First-principles data

- gaseous Cu(acac), name: (acetylacetonato)copper: binary-encounter-Bethe (BEB) theory on Hartree-Fock orbitals with an ωB97M-V threshold (remark: not checked against measurements; its ionization threshold is unsure; Hartree-Fock's electronic state may differ from DFT's) ⟨σ_ion v⟩ for Maxwellian electrons at kT_e = 2 eV 4.7e-16 m³/s, ⟨σ_ion v⟩ for Maxwellian electrons at kT_e = 3 eV 3.1e-15 m³/s, ⟨σ_ion v⟩ for Maxwellian electrons at kT_e = 5 eV 1.8e-14 m³/s, ⟨σ_ion v⟩ for Maxwellian electrons at kT_e = 10 eV 9.7e-14 m³/s
- gaseous (CF3CO)2O, name: trifluoroacetic anhydride: binary-encounter-Bethe (BEB) theory on Hartree-Fock orbitals with an ωB97M-V threshold (remark: not checked against measurements) ⟨σ_ion v⟩ for Maxwellian electrons at kT_e = 2 eV 3.1e-17 m³/s, ⟨σ_ion v⟩ for Maxwellian electrons at kT_e = 3 eV 4.4e-16 m³/s, ⟨σ_ion v⟩ for Maxwellian electrons at kT_e = 5 eV 5.2e-15 m³/s, ⟨σ_ion v⟩ for Maxwellian electrons at kT_e = 10 eV 4.7e-14 m³/s
- gaseous Si(O)H, name: hydridooxosilicon: binary-encounter-Bethe (BEB) theory on Hartree-Fock orbitals with an ωB97M-V threshold (remark: not checked against measurements) ⟨σ_ion v⟩ for Maxwellian electrons at kT_e = 2 eV 1.2e-16 m³/s, ⟨σ_ion v⟩ for Maxwellian electrons at kT_e = 3 eV 9.7e-16 m³/s, ⟨σ_ion v⟩ for Maxwellian electrons at kT_e = 5 eV 6.5e-15 m³/s, ⟨σ_ion v⟩ for Maxwellian electrons at kT_e = 10 eV 3.4e-14 m³/s
- gaseous Ge(O)Me, name: methyloxogermanium: binary-encounter-Bethe (BEB) theory on Hartree-Fock orbitals with an ωB97M-V threshold (remark: not checked against measurements; its ionization threshold is unsure) ⟨σ_ion v⟩ for Maxwellian electrons at kT_e = 2 eV 2.7e-16 m³/s, ⟨σ_ion v⟩ for Maxwellian electrons at kT_e = 3 eV 1.9e-15 m³/s, ⟨σ_ion v⟩ for Maxwellian electrons at kT_e = 5 eV 1.1e-14 m³/s, ⟨σ_ion v⟩ for Maxwellian electrons at kT_e = 10 eV 5.3e-14 m³/s
- gaseous TiFCl, name: chlorofluorotitanium: binary-encounter-Bethe (BEB) theory on Hartree-Fock orbitals with an ωB97M-V threshold (remark: not checked against measurements; Hartree-Fock's electronic state may differ from DFT's) ⟨σ_ion v⟩ for Maxwellian electrons at kT_e = 2 eV 2.1e-16 m³/s, ⟨σ_ion v⟩ for Maxwellian electrons at kT_e = 3 eV 1.5e-15 m³/s, ⟨σ_ion v⟩ for Maxwellian electrons at kT_e = 5 eV 9.8e-15 m³/s, ⟨σ_ion v⟩ for Maxwellian electrons at kT_e = 10 eV 5.1e-14 m³/s
- gaseous Se(NMe2)(OH), name: (dimethylamido)(hydroxo)selenium: binary-encounter-Bethe (BEB) theory on Hartree-Fock orbitals with an ωB97M-V threshold (remark: not checked against measurements) ⟨σ_ion v⟩ for Maxwellian electrons at kT_e = 2 eV 4.6e-16 m³/s, ⟨σ_ion v⟩ for Maxwellian electrons at kT_e = 3 eV 3.1e-15 m³/s, ⟨σ_ion v⟩ for Maxwellian electrons at kT_e = 5 eV 1.8e-14 m³/s, ⟨σ_ion v⟩ for Maxwellian electrons at kT_e = 10 eV 9e-14 m³/s
- gaseous Hf(vinyl)(OMe)3, name: trimethoxo(vinyl)hafnium: binary-encounter-Bethe (BEB) theory on Hartree-Fock orbitals with an ωB97M-V threshold (remark: not checked against measurements; Hartree-Fock's electronic state may differ from DFT's) ⟨σ_ion v⟩ for Maxwellian electrons at kT_e = 2 eV 4.4e-16 m³/s, ⟨σ_ion v⟩ for Maxwellian electrons at kT_e = 3 eV 3.7e-15 m³/s, ⟨σ_ion v⟩ for Maxwellian electrons at kT_e = 5 eV 2.5e-14 m³/s, ⟨σ_ion v⟩ for Maxwellian electrons at kT_e = 10 eV 1.4e-13 m³/s
- gaseous RhBr4, name: rhodium tetrabromide: binary-encounter-Bethe (BEB) theory on Hartree-Fock orbitals with an ωB97M-V threshold (remark: not checked against measurements; its ionization threshold is unsure; Hartree-Fock's electronic state may differ from DFT's) ⟨σ_ion v⟩ for Maxwellian electrons at kT_e = 2 eV 4.3e-16 m³/s, ⟨σ_ion v⟩ for Maxwellian electrons at kT_e = 3 eV 3.9e-15 m³/s, ⟨σ_ion v⟩ for Maxwellian electrons at kT_e = 5 eV 2.7e-14 m³/s, ⟨σ_ion v⟩ for Maxwellian electrons at kT_e = 10 eV 1.4e-13 m³/s
- gaseous Co(O)H, name: hydridooxocobalt: binary-encounter-Bethe (BEB) theory on Hartree-Fock orbitals with an ωB97M-V threshold (remark: not checked against measurements; Hartree-Fock's electronic state may differ from DFT's) ⟨σ_ion v⟩ for Maxwellian electrons at kT_e = 2 eV 8.1e-17 m³/s, ⟨σ_ion v⟩ for Maxwellian electrons at kT_e = 3 eV 7.6e-16 m³/s, ⟨σ_ion v⟩ for Maxwellian electrons at kT_e = 5 eV 5.4e-15 m³/s, ⟨σ_ion v⟩ for Maxwellian electrons at kT_e = 10 eV 2.9e-14 m³/s
- gaseous Sn(OH)2, name: dihydroxotin: binary-encounter-Bethe (BEB) theory on Hartree-Fock orbitals with an ωB97M-V threshold (remark: not checked against measurements) ⟨σ_ion v⟩ for Maxwellian electrons at kT_e = 2 eV 1.8e-16 m³/s, ⟨σ_ion v⟩ for Maxwellian electrons at kT_e = 3 eV 1.5e-15 m³/s, ⟨σ_ion v⟩ for Maxwellian electrons at kT_e = 5 eV 9.5e-15 m³/s, ⟨σ_ion v⟩ for Maxwellian electrons at kT_e = 10 eV 4.9e-14 m³/s
- gaseous GaI, name: gallium monoiodide: binary-encounter-Bethe (BEB) theory on Hartree-Fock orbitals with an ωB97M-V threshold (remark: not checked against measurements) ⟨σ_ion v⟩ for Maxwellian electrons at kT_e = 2 eV 6.7e-16 m³/s, ⟨σ_ion v⟩ for Maxwellian electrons at kT_e = 3 eV 4.4e-15 m³/s, ⟨σ_ion v⟩ for Maxwellian electrons at kT_e = 5 eV 2.2e-14 m³/s, ⟨σ_ion v⟩ for Maxwellian electrons at kT_e = 10 eV 8.8e-14 m³/s
- gaseous TaCl4(SMe), name: tetrachloro(methanethiolato)tantalum: binary-encounter-Bethe (BEB) theory on Hartree-Fock orbitals with an ωB97M-V threshold (remark: not checked against measurements; Hartree-Fock's electronic state may differ from DFT's) ⟨σ_ion v⟩ for Maxwellian electrons at kT_e = 2 eV 3.8e-16 m³/s, ⟨σ_ion v⟩ for Maxwellian electrons at kT_e = 3 eV 3.6e-15 m³/s, ⟨σ_ion v⟩ for Maxwellian electrons at kT_e = 5 eV 2.6e-14 m³/s, ⟨σ_ion v⟩ for Maxwellian electrons at kT_e = 10 eV 1.5e-13 m³/s
- gaseous HfCl3(acac), name: (acetylacetonato)trichlorohafnium: binary-encounter-Bethe (BEB) theory on Hartree-Fock orbitals with an ωB97M-V threshold (remark: not checked against measurements; Hartree-Fock's electronic state may differ from DFT's) ⟨σ_ion v⟩ for Maxwellian electrons at kT_e = 2 eV 3.9e-16 m³/s, ⟨σ_ion v⟩ for Maxwellian electrons at kT_e = 3 eV 3.8e-15 m³/s, ⟨σ_ion v⟩ for Maxwellian electrons at kT_e = 5 eV 2.8e-14 m³/s, ⟨σ_ion v⟩ for Maxwellian electrons at kT_e = 10 eV 1.6e-13 m³/s
- gaseous Si(O)H2, name: dihydridooxosilicon: binary-encounter-Bethe (BEB) theory on Hartree-Fock orbitals with an ωB97M-V threshold (remark: not checked against measurements) ⟨σ_ion v⟩ for Maxwellian electrons at kT_e = 2 eV 8.5e-17 m³/s, ⟨σ_ion v⟩ for Maxwellian electrons at kT_e = 3 eV 8.2e-16 m³/s, ⟨σ_ion v⟩ for Maxwellian electrons at kT_e = 5 eV 6e-15 m³/s, ⟨σ_ion v⟩ for Maxwellian electrons at kT_e = 10 eV 3.4e-14 m³/s
- gaseous B(SiCl3)Cl2, name: dichloro(trichlorosilyl)borane: binary-encounter-Bethe (BEB) theory on Hartree-Fock orbitals with an ωB97M-V threshold (remark: not checked against measurements) ⟨σ_ion v⟩ for Maxwellian electrons at kT_e = 2 eV 2.3e-16 m³/s, ⟨σ_ion v⟩ for Maxwellian electrons at kT_e = 3 eV 2.5e-15 m³/s, ⟨σ_ion v⟩ for Maxwellian electrons at kT_e = 5 eV 2e-14 m³/s, ⟨σ_ion v⟩ for Maxwellian electrons at kT_e = 10 eV 1.2e-13 m³/s
- gaseous GeCl4(NMe3), name: tetrachloro(trimethylamine)germanium: binary-encounter-Bethe (BEB) theory on Hartree-Fock orbitals with an ωB97M-V threshold (remark: not checked against measurements) ⟨σ_ion v⟩ for Maxwellian electrons at kT_e = 2 eV 4e-16 m³/s, ⟨σ_ion v⟩ for Maxwellian electrons at kT_e = 3 eV 3.9e-15 m³/s, ⟨σ_ion v⟩ for Maxwellian electrons at kT_e = 5 eV 2.9e-14 m³/s, ⟨σ_ion v⟩ for Maxwellian electrons at kT_e = 10 eV 1.6e-13 m³/s
- gaseous Ru(CO)(CNMe), name: carbonyl(methyl isocyanide)ruthenium: binary-encounter-Bethe (BEB) theory on Hartree-Fock orbitals with an ωB97M-V threshold (remark: not checked against measurements; Hartree-Fock's electronic state may differ from DFT's; a ground state's spin is unsure) ⟨σ_ion v⟩ for Maxwellian electrons at kT_e = 2 eV 1.4e-15 m³/s, ⟨σ_ion v⟩ for Maxwellian electrons at kT_e = 3 eV 6.8e-15 m³/s, ⟨σ_ion v⟩ for Maxwellian electrons at kT_e = 5 eV 3.1e-14 m³/s, ⟨σ_ion v⟩ for Maxwellian electrons at kT_e = 10 eV 1.3e-13 m³/s
- gaseous CHCl3, name: trichloromethane: binary-encounter-Bethe (BEB) theory on Hartree-Fock orbitals with an ωB97M-V threshold (remark: not checked against measurements) ⟨σ_ion v⟩ for Maxwellian electrons at kT_e = 2 eV 1.5e-16 m³/s, ⟨σ_ion v⟩ for Maxwellian electrons at kT_e = 3 eV 1.6e-15 m³/s, ⟨σ_ion v⟩ for Maxwellian electrons at kT_e = 5 eV 1.2e-14 m³/s, ⟨σ_ion v⟩ for Maxwellian electrons at kT_e = 10 eV 7.2e-14 m³/s
- gaseous SrCp2, name: bis(cyclopentadienyl)strontium: binary-encounter-Bethe (BEB) theory on Hartree-Fock orbitals with an ωB97M-V threshold (remark: not checked against measurements) ⟨σ_ion v⟩ for Maxwellian electrons at kT_e = 2 eV 1.7e-15 m³/s, ⟨σ_ion v⟩ for Maxwellian electrons at kT_e = 3 eV 9.8e-15 m³/s, ⟨σ_ion v⟩ for Maxwellian electrons at kT_e = 5 eV 4.8e-14 m³/s, ⟨σ_ion v⟩ for Maxwellian electrons at kT_e = 10 eV 2e-13 m³/s
- gaseous WCpH, name: (cyclopentadienyl)hydridotungsten: binary-encounter-Bethe (BEB) theory on Hartree-Fock orbitals with an ωB97M-V threshold (remark: not checked against measurements; Hartree-Fock's electronic state may differ from DFT's) ⟨σ_ion v⟩ for Maxwellian electrons at kT_e = 2 eV 1.4e-15 m³/s, ⟨σ_ion v⟩ for Maxwellian electrons at kT_e = 3 eV 7.3e-15 m³/s, ⟨σ_ion v⟩ for Maxwellian electrons at kT_e = 5 eV 3.4e-14 m³/s, ⟨σ_ion v⟩ for Maxwellian electrons at kT_e = 10 eV 1.4e-13 m³/s
- gaseous OsBr3, name: osmium tribromide: binary-encounter-Bethe (BEB) theory on Hartree-Fock orbitals with an ωB97M-V threshold (remark: not checked against measurements; Hartree-Fock's electronic state may differ from DFT's) ⟨σ_ion v⟩ for Maxwellian electrons at kT_e = 2 eV 4e-16 m³/s, ⟨σ_ion v⟩ for Maxwellian electrons at kT_e = 3 eV 3.5e-15 m³/s, ⟨σ_ion v⟩ for Maxwellian electrons at kT_e = 5 eV 2.4e-14 m³/s, ⟨σ_ion v⟩ for Maxwellian electrons at kT_e = 10 eV 1.2e-13 m³/s
- gaseous NMe2, name: dimethylaminyl radical: binary-encounter-Bethe (BEB) theory on Hartree-Fock orbitals with an ωB97M-V threshold (remark: not checked against measurements; its ionization threshold is unsure) ⟨σ_ion v⟩ for Maxwellian electrons at kT_e = 2 eV 1.2e-16 m³/s, ⟨σ_ion v⟩ for Maxwellian electrons at kT_e = 3 eV 1.1e-15 m³/s, ⟨σ_ion v⟩ for Maxwellian electrons at kT_e = 5 eV 7.8e-15 m³/s, ⟨σ_ion v⟩ for Maxwellian electrons at kT_e = 10 eV 4.5e-14 m³/s
- gaseous TeF3, name: tellurium trifluoride: binary-encounter-Bethe (BEB) theory on Hartree-Fock orbitals with an ωB97M-V threshold (remark: not checked against measurements) ⟨σ_ion v⟩ for Maxwellian electrons at kT_e = 2 eV 5e-17 m³/s, ⟨σ_ion v⟩ for Maxwellian electrons at kT_e = 3 eV 5e-16 m³/s, ⟨σ_ion v⟩ for Maxwellian electrons at kT_e = 5 eV 4.3e-15 m³/s, ⟨σ_ion v⟩ for Maxwellian electrons at kT_e = 10 eV 2.9e-14 m³/s
- gaseous SiOI2, name: diiodooxosilicon: binary-encounter-Bethe (BEB) theory on Hartree-Fock orbitals with an ωB97M-V threshold (remark: not checked against measurements) ⟨σ_ion v⟩ for Maxwellian electrons at kT_e = 2 eV 3.7e-16 m³/s, ⟨σ_ion v⟩ for Maxwellian electrons at kT_e = 3 eV 3.2e-15 m³/s, ⟨σ_ion v⟩ for Maxwellian electrons at kT_e = 5 eV 2.1e-14 m³/s, ⟨σ_ion v⟩ for Maxwellian electrons at kT_e = 10 eV 1e-13 m³/s